Simulation summary

DFT-r2SCAN predicts that an In atom (with a share of the trapped electrons; neighbours O at 2.15 and 2.26 Å; nearest metal Ga at 2.87 Å; 3.63 Å from the defect) at an O vacancy holding one H (charge -1; as H on metal; the missing O was bonded to 3 In; nearest metals In at 1.6 Å, In at 2.1 Å, Ga at 3.1 Å, In at 3.5 Å and In at 3.6 Å) in a-In-Ga-O (cation ratio In:Ga = 1:1) (remark: not checked against measurements; a learned potential made the glass; it may ionize in a larger cell; metals trap two of the electrons, and in HSE06 such forms are almost never as stable as charge +1; without the cell's charged background, about 0.2 eV higher per unit of positive charge; with the core hole its sign may differ) has an initial-state ΔBE(In 1s) vs. the In mean in the defect-free film of -0.10 eV and an initial-state contribution to the In 1s binding energy shift, referenced to the same atom with no defect present of -0.35 eV.

transition-state theory on optB88-vdW//r2SCAN+rVV10 predicts that tetrakis(tert-butoxo)hafnium adsorbed on a full inhibitor layer of ethanol (bound by EtOH + OH* → C2H5O* + H2O; 5.9 per nm²) on amorphous HfO2 surface bearing 6.7 OH groups per nm² (1.19 nm² cell, gas at 10 Pa) (remark: not checked against measurements; crowded by its periodic images; one patch of a glass that a learned potential made; with estimated vibrations) has a log10 of the fractional coverage of physisorbed or chemisorbed intact molecules in equilibrium with the gas at 250 °C, not counting reactions of -3.9.

rev-vdW-DF2//r2SCAN+rVV10 gives hexafluorobutadiene adsorbed on bare anatase TiO2(101) (coverage 0.86 per nm², reacted: 2 of its F on 1 Ti, rearranged, and in the adsorbate 1 C-C bond formed) (remark: not checked against measurements; other products may be lower) an adsorption energy of the reacted state relative to the gas-phase molecule (negative if exothermic) of -0.82 eV.

DFT-HSE06 gives B substituting for Si in hafnon (HfSiO4) (charge +1, spin 1, about C2v symmetry, nucleus: O with 1 B at 1.41 Å and 2 Hf at 2.17 to 2.28 Å, 2.46 Å from the atom with the most spin, mean of 2 alike) (remark: a lower, rearranged state exists) an integrated p spin density inside the atomic PAW sphere of 0.090 electrons.

DFT-HSE06 predicts that Hf substituting for Zr in ZrO2 [P42/nmc, tetragonal] has a lower end of the stable charge-state range of 0.00 e.

ωB97X-D3(BJ) predicts that gaseous TeBr2 (name: tellurium dibromide) has a Hirshfeld charge on Te of 0.20 e and a charge on each bromine atom by Hirshfeld partitioning of -0.10 e.

r2SCAN+rVV10 predicts that the coincidence interface of Ru(0001) with N-terminated WC-type TaN(0001) (matched at 16:13 surface cells, rotated by 13.9°, TaN strained by 2.2% and 2.2%) (remark: not checked against measurements; an idealized interface; its electronic or magnetic state is unsure) has a work of separation for cleavage within the Ru, with its interfacial layer left attached of 6.62 J m-2.

r2SCAN-D4/SMD//B3LYP-D4 with no outer waters and a literature proton hydration energy predicts that the 2-electron reduction of [Au(OH)2(H2O)2]⁺ to [Au(OH)2]⁻ and 2 H2O in aqueous solution (remark: the same calculation in ωB97M-V/SMD missed its lab check; the method's mean absolute error on like measurements is 0.26 V) has a standard redox potential (vs. SHE) of 0.94 V.

r2SCAN+rVV10 gives wurtzite GaN alloyed with Ca and Zr at 8.33% and 8.33% of the cation sites, respectively (stress-free, one quasi-random Ga40Ca4Zr4N48 cell, single domain) (remark: this method missed its lab check) a piezoelectric strain constant d33 of 5.7 pm/V, a piezoelectric strain constant d31 of -2.6 pm/V, a piezoelectric strain constant d15 of -4.2 pm/V and a clamped-film piezoelectric coefficient d33,f along c of 3.84 pm/V.

RPBE on r2SCAN+rVV10 geometries predicts that one K atom on free-standing pristine monolayer h-BN (remark: the same calculation in r2SCAN+rVV10 missed its lab check) has an E_ads at the most favorable site, referenced to the isolated atom, positive for binding of -0.08 eV and a ΔETS for atom permeation, referenced to the gas-phase atom of 10.50 eV.

PBEsol on r2SCAN geometries gives the γ-line for a rigid shift of 1/3[-12-10] on the (10-10) plane of CdSe [P63mc, hexagonal] (between atomic planes 1.25 Å apart, between its closer planes) (remark: not checked against measurements) an unstable SFE with out-of-plane relaxation only of 908 mJ/m².

HSE06-D3//r2SCAN+rVV10 predicts that ZrCp(NMe2)3 adsorbed on α-cristobalite SiO2(101) with 4.9 Si-CH3 per nm² (coverage 0.61 per nm², intact) (remark: not checked against measurements) has an adsorption energy, defined as E(adsorbate/surface) − E(surface) − E(free adsorbate) of -0.70 eV.

HSE06-D3(BJ)//r2SCAN+rVV10 gives MoF6 adsorbed on a full inhibitor layer of ethanol (bound by EtOH + OH* → C2H5O* + H2O; 5.4 per nm²), less one molecule per cell, on amorphous Al2O3 surface bearing 7.2 OH groups per nm² (1.11 nm² cell) (remark: not checked against measurements; one patch of a glass that a learned potential made; the slab has a lower form) a molecular adsorption energy (negative if bound) of -0.60 eV.

r2SCAN+rVV10//rev-vdW-DF2 predicts that the dissociation of adsorbed CH3CH(CH3)OH into adsorbed CH3CH(CH3)O and H on Ru(0001) at an EtCp precoverage of 1.9 nm⁻² (1.59 nm² cell) (remark: the same calculation in rev-vdW-DF2 missed its lab check on clean surfaces' barriers; any barrier to entering the layer is left out) has an apparent activation energy relative to the gas-phase reactant of -0.41 eV.

B3LYP-D4/C-PCM with no outer waters predicts that aqueous [Ru(C6H4N3)(H2O)5]⁺ (octahedral, singlet, ligand bound by 1 ring N; ligand, in any protonation state: benzotriazole) has a highest normal-mode frequency (harmonic) of 3818 cm-1.

HSE06 ΔSCF on r2SCAN geometries predicts that an O atom (neighbours Ga at 1.87 Å (which has 4 O), Ga at 1.92 Å (3 O), In at 2.32 Å (6 O); 2.63 Å from the defect) at interstitial H (charge -1; as H on metal; nearest metals Ga at 1.6 Å, Zn at 2.0 Å, Ga at 2.8 Å, In at 3.0 Å and Ga at 3.3 Å) in amorphous InGaZnO4 (a-InGaZnO4) (remark: not checked against measurements; a learned potential made the glass; usually not the lowest form at this charge; includes a lasting rearrangement of the glass; without the cell's charged background, about 0.2 eV higher per unit of positive charge) has a core-electron binding energy shift ΔCEBE of O 1s from the O mean in the defect-free film of 0.70 eV.

detailed balance with unit sticking on RPBE//rev-vdW-DF2 gives SiCl2/CoSi(100) with mixed Co/Si termination (remark: the same calculation in rev-vdW-DF2 missed its lab check on binding energies) a log₁₀ of the desorption rate coefficient in s⁻¹ at 200 °C of 1.5, a log₁₀ of the desorption rate coefficient in s⁻¹ at 300 °C of 4.1 and a log₁₀ of the desorption rate coefficient in s⁻¹ at 400 °C of 6.0.

ωB97X-D3(BJ) predicts that gaseous ZrCp(OH)2 (name: (cyclopentadienyl)dihydroxozirconium) has a Hirshfeld charge on Zr of 0.53 e, a cyclopentadienyl Hirshfeld charge q(Cp) of -0.07 e, a Hirshfeld partial charge of each hydroxide ligand of -0.23 e, a spin population (Hirshfeld) of the zirconium atom of 0.86, an integrated spin density on the cyclopentadienyl moiety (Hirshfeld partitioning) of 0.11 and a spin population of each hydroxido ligand (Hirshfeld) of 0.01.

DFT-r2SCAN gives Zr substituting for Zn in zincite (ZnO) (charge +2, atom: O with 1 Zr at 1.99 Å and 3 Zn at 2.08 Å, 2.0 Å from the defect) a ground-state Bader charge of O of -1.29 e and a Bader charge difference Δq of O (defective minus pristine crystal) of -0.02 e.

r2SCAN on r2SCAN+rVV10 geometries predicts that a Si atom (bonded to 4 F, and to Ni of the surface) of intact adsorbed SiF4 on bare NiAl(110) (coverage 1.08 per nm²) (remark: partly dissociated, with a bond stretched by over 18%) has a ground-state Bader charge of Si of 2.48 e, an atoms-in-molecules (AIM) charge on Si with the core vacancy present and its charge counted of 2.21 e and a Bader electrons gained by the adsorbate upon core-hole creation (overestimates the charge transfer) of 0.97.

rev-vdW-DF2 predicts that Al in place of one Zr atom 4.3 Å below the Si-terminated ZrSi2(021) surface (axes c < a < b) has a z(Al) − z(top atoms of clean surface) of -4.29 Å, a distance of Al from the ideal lattice position of 0.35 Å, a r(Al–nearest Si) of 2.57 Å, a Bader charge of the aluminum atom of 1.59 e and a maximum relaxation distance of any host atom of 0.09 Å.

HSE06 on r2SCAN geometries predicts that an O vacancy holding one H (charge 0; as H on metal; the missing O was bonded to 2 In, 1 Ga and 1 Zn; nearest metals Zn at 2.0 Å, In at 2.3 Å, In at 2.3 Å, Ga at 2.3 Å and Ga at 3.3 Å) in amorphous 4:1:1 indium-gallium-zinc oxide (remark: not checked against measurements; a learned potential made the glass; it may ionize in a larger cell; this form is never the stable one in HSE06) has a root-mean-square width of the entire electron spin resonance spectrum arising from indium, gallium and hydrogen hyperfine interactions of 124.8 mT, an rms EPR linewidth ΔB_rms (whole pattern, In, Ga and H hyperfine structure, top-contributing nucleus left out) of 45.9 mT and an effective fraction of the ~170-atom cell over which the spin is delocalised (participation ratio) of 0.055.

r2SCAN-D4//ωB97X-D3(BJ) gives the gas-phase EI fragmentation pathway N2H + e⁻ → N2 + H⁺ + 2e⁻ (parent molecule: diazenyl radical) (remark: not checked against measurements; the neutral has a lower form) a thermodynamic threshold (T = 0 K) of 13.57 eV.

DFT-r2SCAN gives S at the coincidence interface of Ir(111) with O-terminated α-quartz SiO2(0001) (most stable site, one solute atom per 0.83 nm², matched at 13:4 surface cells, rotated by 13.9°, SiO2 strained by -0.4% and -0.4%) (remark: an idealized interface, with no sites tried inside the SiO2; the partner has distorted) a closest S-O separation at the solute atom of 1.61 Å, a closest S-Ir separation at the solute atom of 2.19 Å, a Bader charge of solute S of 0.57 e and a Voronoi atomic volume of segregated S of 12.7 Å3.